a-SiO$_{2}$ with 4.1 F/nm², reaction Ru(tmm)(CO)3 → Ru(tmm)(CO)2* + CO (Ru(tmm)(CO)3 = tricarbonyl(trimethylenemethane)ruthenium), 1.45 nm² surface unit cell, gas-phase pressure of 10 Pa / transition-state theory on optB88-vdW//r2SCAN+rVV10 (remark: r2SCAN+rVV10 missed its lab check on sticking probabilities; a lower path may exist; one patch of a glass that a learned potential made; the slab has a lower form) / Arrhenius activation energy E$_{a}$ with the adsorbed state as initial state, T = 250 °C: 2.12 eV / lg(k/s⁻¹) for the reaction starting from the adsorbed state, 250 °C: -6.6 / log10 k$_{r}$ (reverse reaction, k$_{r}$ in s⁻¹) at 250 °C: 9.3 / decadic logarithm of the reaction probability per incident molecule at 250 °C: -16.2
a-Si$_{3}$N$_{4}$ surface bearing 4.3 NH$_{2}$ groups and 4.3 NH groups per nm², reaction N-H* + Hf(NMe2)4 → N-Hf(NMe2)3* + HNMe2 (Hf(NMe2)4 = tetrakis(dimethylamido)hafnium) at a full inhibitor layer of acetic acid (bound by AcOH + NH2* → C2H3O2* + NH3; 4.3 per nm²), 1.16 nm² surface unit cell, gas-phase pressure of 10 Pa / transition-state theory on r2SCAN+rVV10 (remark: not checked against measurements; its edge-sharing tetrahedra may be unusually reactive; one patch of a glass that a learned potential made; the slab has a lower form; with estimated vibrations) / Arrhenius activation energy E$_{a}$ with the adsorbed state as initial state, T = 250 °C: 1.39 eV / log10 of the frequency factor for reaction of the adsorbed molecule in s⁻¹ at 250 °C: 9.1 / lg(k/s⁻¹) for the reaction starting from the adsorbed state, 250 °C: -4.2 / log10 k$_{r}$ (reverse reaction, k$_{r}$ in s⁻¹) at 250 °C: 8.4 / decadic logarithm of the reaction probability per incident molecule at 250 °C: -16.0
a-Al$_{2}$O$_{3}$ (7.2 OH/nm²), reaction O-H* + MoO2Cl2 → O-MoO2Cl* + HCl at a full inhibitor layer of 2,2,6,6-tetramethyl-3,5-heptanedione (enol) (bound by Hthd + OH* → C11H19O2* + H2O; 1.8 per nm²), less one molecule per cell,, 1.11 nm² surface unit cell, gas-phase pressure of 10 Pa / transition-state theory on HSE06-D3(BJ)//r2SCAN+rVV10 (remark: not checked against measurements; one patch of a glass that a learned potential made; the slab has a lower form; with estimated vibrations) / Arrhenius activation energy E$_{a}$ with the adsorbed state as initial state, T = 400 °C: 0.74 eV / lg(k/s⁻¹) for the reaction starting from the adsorbed state, 400 °C: 7.7 / log10 k$_{r}$ (reverse reaction, k$_{r}$ in s⁻¹) at 400 °C: 10.1 / k$_{B}$ T² d ln k$_{des}$/dT for the gaseous product at 400 °C: 0.40 eV / log10 k in s⁻¹ for the product desorption step at 400 °C: 12.5 / decadic logarithm of the reaction probability per incident molecule at 400 °C: 0.0